{"compound": "amorphous InGaZnO4 (cooled at 270 K/ps)", "system": "Zn atom (neighbours O at 1.92, 1.98 and 2.00 Å; H at 1.70 Å; nearest metal Zn at 2.82 Å; 1.7 Å from the defect) at interstitial H (charge -1; as H on metal; nearest metals Zn at 1.7 Å, In at 1.8 Å, Ga at 2.5 Å, Zn at 3.3 Å and Zn at 3.3 Å)", "method": "LAK on r²SCAN geometries", "remark": "such values missed their lab check; a learned potential made the glass; usually not the lowest form at this charge", "nuclear quadrupole coupling constant C_Q of ⁶⁷Zn [MHz]": 23.4, "asymmetry η_Q of the quadrupole coupling tensor": 0.70}